Computed values

According to SevenNet-l3i5 (machine-learned potential), monoclinic Ca2In2O5 (#15) (remark: without LO-TO splitting) has a highest phonon wavenumber at q = 0 (without LO–TO splitting) of 724 cm^-1.
According to r²SCAN, Zn4InGaO7 (P63/mmc) has a computed energy gap of 1.4 eV. As measured, Zn4InGaO7 (amorphous) has an optical gap of 2.85 eV (298 K, nominal target composition, film Zn content differs, Tauc plot).
According to LDA, rhombohedral InGa4Sb3As2 (#160) has an atomic volume of 27 Å³/atom.
According to PBE+D3(BJ), trigonal W2V2S5Se3 (#156) has a net spin moment of 0.1 μB per atom.
At the LDA level, NiAs-type PtBi (#194) (remark: doubtful: it includes the strain energy of another functional's geometry) shows a ΔHf of -0.2 eV/atom.
At the PBE level, orthorhombic HfGeO4 (#30) shows a density of 8.013 g/cm3, a unit-cell parameter a of 4.968 Å, a b of 4.798 Å, a unit-cell edge length c of 5.479 Å and an average nearest-neighbor distance at the 6-coordinate Hf site of 2.096 Å.
According to GFN1-xTB (tight binding), monoclinic AlIn5N6 (#8) has a lowest optical-branch frequency at the BZ center (negative for an imaginary mode) of 68.12 cm^-1.
According to rev-vdW-DF2, PbSnTe3 (R3m) has a unit-cell parameter a of 4.334 Å, a unit-cell edge length c of 30.21 Å, a density of 7.183 g/cm3 and a mean distance to the closest neighbouring atom of 3.059 Å.